Simulation summary

Within r2SCAN meta-GGA, Si on Ga's site next to Si on Ga's site in zinc-blende GaP (F-43m) (charge +1, C2v symmetry, local vibrational mode: the 4th highest of 6, shared by the defect's Si and Si) (remark: a nearby empty level may soften the modes too much) is found to have an isotopic shift of the harmonic frequency on replacing both ²⁸Si atoms of the defect with ³⁰Si of -7.3 1/cm. Within r2SCAN meta-GGA, a carbon self-interstitial paired with a substitutional tin atom in cubic diamond (carbon) (charge -1, Cs symmetry, local vibrational mode: the highest of 5 found about its light atoms, mainly a stretch of C-C) (remark: the defect has a further local mode, which wasn't calculated) is found to have a Δω_harm (¹²C→¹³C at defect C) of -37.8 1/cm and a Δω_harm (¹²C→¹³C, one C at 1.32 Å from defect C) of -28.3 1/cm. Within r2SCAN meta-GGA, interstitial hydrogen paired with scandium at the hafnium position in ferroelectric orthorhombic hafnia (charge -2, C1 symmetry, local vibrational mode: the 3rd highest of 3) is found to have a H→D isotope shift of the defect's harmonic vibrational frequency of -268.4 1/cm and a ratio of harmonic wavenumbers before and after replacing the H atom in the defect with deuterium of 1.319. Within r2SCAN meta-GGA, antisite carbon on the silicon sublattice paired with antisite carbon on the silicon sublattice in 4H-silicon carbide (4H polytype, charge +1, C1 symmetry, local vibrational mode: the 5th highest of 5, in a phonon gap) (remark: its lab check passed, but had no case like this) is found to have a harmonic vibrational frequency shift on substituting ¹³C for both ¹²C atoms of the defect of -3.3 1/cm. Within r2SCAN meta-GGA, a vacancy of Ga next to interstitial H in CuAu-I ordered InGaAs2 (P-4m2) (In and Ga in alternate (001) planes (the real alloy is mostly random), charge -2, Cs symmetry, local vibrational mode: the highest of 3, mainly a stretch of As-H) is found to have a H→D isotope shift of the defect's harmonic vibrational frequency of -626.4 1/cm and a ratio of harmonic wavenumbers before and after replacing the H atom in the defect with deuterium of 1.405. Interstitial hydrogen paired with silicon at the lanthanum position in A-type lanthana (charge 0, Cs symmetry, local vibrational mode: the 6th highest of 7) was studied in r2SCAN meta-GGA (remark: its lab check passed, but had no case like this), where its isotopic shift Δν in the harmonic approximation (³⁰Si relative to ²⁸Si at the Si atom of the defect) equals -3.7 1/cm and its harmonic wavenumber shift Δν for ¹⁸O-for-¹⁶O substitution at one oxygen atom 1.68 Å from the defect's silicon equals -12.7 1/cm. C on O's site next to Hf on Zr's site in monoclinic ZrO2 (P21/c) (charge +4, at a 3-fold site of O, C1 symmetry, local vibrational mode: the 3rd highest of 3) was studied in r2SCAN meta-GGA (remark: its lab check passed, but had no case like this; the structure may be metastable in r2SCAN; may lie within the host's longitudinal optical band), where its Δω_harm (¹²C→¹³C at defect C) equals -4.9 1/cm. A phosphorus monovacancy paired with carbon at the phosphorus position in indium(III) phosphide (charge 0, C1 symmetry, local vibrational mode: the 2nd highest of 3) was studied in r2SCAN meta-GGA, where its Δω_harm (¹²C→¹³C at defect C) equals -19.8 1/cm. Within r2SCAN meta-GGA, silicon at the zinc position paired with silver at the zinc position in zinc(II) oxide (charge +1, C1 symmetry, local vibrational mode: the 5th highest of 5, in a phonon gap) (remark: its lab check passed, but had no case like this) is found to have an isotopic shift Δν in the harmonic approximation (³⁰Si relative to ²⁸Si at the Si atom of the defect) of -0.9 1/cm. Nitrogen at the arsenic position paired with antisite gallium on the arsenic sublattice in gallium(III) arsenide (charge 0, Cs symmetry, local vibrational mode: the highest of 3) was studied in r2SCAN meta-GGA (remark: the ground state's spin is unsure; a nearby empty level may soften the modes too much; another spin is lower in r2SCAN), where its harmonic ¹⁴N → ¹⁵N isotope shift for the defect N atom equals -15.2 1/cm. Within r2SCAN meta-GGA, an oxygen monovacancy paired with silicon at the yttrium position in bixbyite yttria (charge +3, C1 symmetry, local vibrational mode: the highest of 4) (remark: its lab check passed, but had no case like this) is found to have an isotopic shift Δν in the harmonic approximation (³⁰Si relative to ²⁸Si at the Si atom of the defect) of -12.2 1/cm. N on O's site next to N on O's site in α-quartz GeO2 (P3121) (charge +1, C1 symmetry, local vibrational mode: the 2nd highest of 5, in a phonon gap) was studied in r2SCAN meta-GGA (remark: its lab check passed, but had no case like this), where its Δω_harm (¹⁴N → ¹⁵N at both defect N sites) equals -8.9 1/cm and its harmonic isotopic shift on replacing a nearby ¹⁶O with ¹⁸O equals -7.3 1/cm. Within r2SCAN meta-GGA, sulfur at the nitrogen position paired with manganese at the gallium position in gallium(III) nitride (charge +1, Cs symmetry, local vibrational mode: the 3rd highest of 3, in a phonon gap) (remark: its lab check passed, but had no case like this) is found to have a harmonic isotope shift for ³²S → ³⁴S at the S atom of the defect of -7.2 1/cm. Carbon at the arsenic position paired with carbon at the arsenic position in c-boron arsenide (charge 0, Cs symmetry, local vibrational mode: the 5th highest of 12 found about its light atoms, mainly a stretch of B-C, in a phonon gap) was studied in r2SCAN meta-GGA (remark: its lab check passed, but had no case like this; the structure may be metastable in r2SCAN; a nearby empty level may soften the modes too much; further local modes may be missing), where its harmonic vibrational frequency shift on substituting ¹³C for both ¹²C atoms of the defect equals -2.8 1/cm and its harmonic isotope shift for ¹¹B → ¹⁰B at a B atom 1.81 Å from the defect's C equals 18.4 1/cm. Within r2SCAN meta-GGA, antisite nitrogen on the oxygen sublattice paired with boron at the silicon position in disilicon dinitride oxide (Cmc2_1) (charge +2, C1 symmetry, local vibrational mode: the highest of 2, shared by the defect's B and N) (remark: its lab check passed, but had no case like this; the ground state's spin is unsure) is found to have a harmonic ¹⁴N → ¹⁵N isotope shift for the defect N atom of -4.9 1/cm, a ¹¹B→¹⁰B isotope shift of the harmonic frequency for the defect's B atom of 39.9 1/cm and a Δω_harm (¹⁴N → ¹⁵N at an N site 1.38 Å from the defect B) of -10.7 1/cm. Interstitial hydrogen paired with an oxygen monovacancy in cuprite copper(I) oxide (charge -1, C2v symmetry, local vibrational mode: the 2nd highest of 2) was studied in r2SCAN meta-GGA, where its H→D isotope shift of the defect's harmonic vibrational frequency equals -280.8 1/cm and its ratio of harmonic wavenumbers before and after replacing the H atom in the defect with deuterium equals 1.393. Titanium at the hafnium position paired with boron at the silicon position in hafnon (hafnium orthosilicate) (charge -1, C2v symmetry, local vibrational mode: the 4th highest of 4, mostly of atoms other than the defect's B, in a phonon gap) was studied in r2SCAN meta-GGA (remark: its lab check passed, but had no case like this), where its ¹¹B→¹⁰B isotope shift of the harmonic frequency for the defect's B atom equals 1.2 1/cm. Within r2SCAN meta-GGA, Si on Al's site next to interstitial H in theta-Al2O3 (C2/m) (charge 0, C1 symmetry, local vibrational mode: the 2nd highest of 3) is found to have a H→D isotope shift of the defect's harmonic vibrational frequency of -491.1 1/cm and a ratio of harmonic wavenumbers before and after replacing the H atom in the defect with deuterium of 1.390. Scandium at the magnesium position paired with nitrogen at the oxygen position in magnesia (charge 0, C4v symmetry, local vibrational mode: the only one, mainly a stretch of Sc-N) was studied in r2SCAN meta-GGA (remark: its lab check passed, but had no case like this), where its harmonic ¹⁴N → ¹⁵N isotope shift for the defect N atom equals -16.7 1/cm. Within r2SCAN meta-GGA, phosphorus at the germanium position paired with boron at the germanium position in zinc blende GeSi (F-43m) (an ordered alloy, charge 0, Cs symmetry, local vibrational mode: the 6th highest of 10, mostly of atoms other than the defect's B and P, in a phonon gap) (remark: its lab check passed, but had no case like this) is found to have a ²⁸Si→³⁰Si isotope shift of the harmonic frequency for one Si atom 2.10 Å from the defect's B of -4.2 1/cm. In on Zn's site next to Li on Zn's site in zinc-blende ZnSe (F-43m) (charge 0, Cs symmetry, local vibrational mode: the 2nd highest of 3) was studied in r2SCAN meta-GGA, where its isotope shift Δω of the harmonic mode frequency for the ⁶Li defect relative to the ⁷Li defect equals 30.0 1/cm. B on Be's site next to a vacancy of Be in wurtzite BeO (P63mc) (charge -1, Cs symmetry, local vibrational mode: the only one, mainly a stretch of O-B) was studied in r2SCAN meta-GGA (remark: its lab check passed, but had no case like this; may lie within the host's longitudinal optical band), where its ¹¹B→¹⁰B isotope shift of the harmonic frequency for the defect's B atom equals 30.1 1/cm and its harmonic wavenumber shift Δν for ¹⁸O-for-¹⁶O substitution at one oxygen atom 1.42 Å from the defect's boron equals -10.1 1/cm. Niobium at the tungsten position paired with nitrogen at the selenium position in 2H-tungsten diselenide (P6_3/mmc) (2H polytype, at the measured lattice, charge -1, Cs symmetry, local vibrational mode: the highest of 3) was studied in r2SCAN meta-GGA, where its harmonic ¹⁴N → ¹⁵N isotope shift for the defect N atom equals -19.0 1/cm. Within r2SCAN meta-GGA, nitrogen at the oxygen position paired with lanthanum at the hafnium position in HZO (Pc) (polar orthorhombic phase, Hf and Zr in alternate (001) planes, charge +2, at a 4-fold site of O, C1 symmetry, local vibrational mode: the highest of 2) (remark: its lab check passed, but had no case like this) is found to have a harmonic ¹⁴N → ¹⁵N isotope shift for the defect N atom of -17.7 1/cm. Nitrogen at the oxygen position paired with lithium at the gallium position in beta-gallium(III) oxide (C2/m) (charge +1, at a 3-fold site of O and a 4-fold site of Ga, C1 symmetry, local vibrational mode: the only one, mainly a stretch of O-N) was studied in r2SCAN meta-GGA (remark: its lab check passed, but had no case like this), where its harmonic ¹⁴N → ¹⁵N isotope shift for the defect N atom equals -24.8 1/cm and its harmonic wavenumber shift Δν for ¹⁸O-for-¹⁶O substitution at one oxygen atom 1.28 Å from the defect's nitrogen equals -32.3 1/cm. Within r2SCAN meta-GGA, Zr on Al's site next to interstitial N in wurtzite AlN (P63mc) (charge -2, Cs symmetry, local vibrational mode: the highest of 3) is found to have a harmonic ¹⁴N → ¹⁵N isotope shift for the defect N atom of -3.5 1/cm and a change in harmonic vibrational wavenumber when one ¹⁴N lying 2.28 Å from the defect's nitrogen is replaced by ¹⁵N of -27.1 1/cm. Within r2SCAN meta-GGA, molybdenum at the tungsten position paired with carbon at the sulfur position in 2H-tungsten disulphide (P6_3/mmc) (2H polytype, at the measured lattice, charge 0, Cs symmetry, local vibrational mode: the 2nd highest of 5) is found to have a Δω_harm (¹²C→¹³C at defect C) of -23.6 1/cm. A vacancy of Ti next to interstitial H in rutile TiO2 (P42/mnm) (charge -3, Cs symmetry, local vibrational mode: the 2nd highest of 2, a bend or wag of H across its bond to O) was studied in r2SCAN meta-GGA (remark: the perfect host has unstable modes in r2SCAN), where its harmonic wavenumber shift Δν for ¹⁸O-for-¹⁶O substitution at one oxygen atom 0.97 Å from the defect's hydrogen equals -4.5 1/cm. Within r2SCAN meta-GGA, interstitial hydrogen paired with interstitial hydrogen in rhombohedral perovskite LAO (charge 0, Ci symmetry, local vibrational mode: the 2nd highest of 5, a hindered rotation of H2, far from harmonic) is found to have a harmonic isotopic wavenumber shift for H → D substitution at both H sites of the defect of -522.6 1/cm and a H/D wavenumber ratio in the harmonic approximation on deuteration of both of the defect's hydrogen atoms of 1.413. Within r2SCAN meta-GGA, O on S's site next to interstitial H in 2H-MoS2 (P63/mmc) (2H polytype, at the measured lattice, charge 0, Cs symmetry, local vibrational mode: the 2nd highest of 4, a bend or wag of H across its bond to O) is found to have a H→D isotope shift of the defect's harmonic vibrational frequency of -187.7 1/cm, a ratio of harmonic wavenumbers before and after replacing the H atom in the defect with deuterium of 1.306 and an isotopic shift in harmonic frequency when the defect's ¹⁶O is replaced by ¹⁸O of -5.6 1/cm.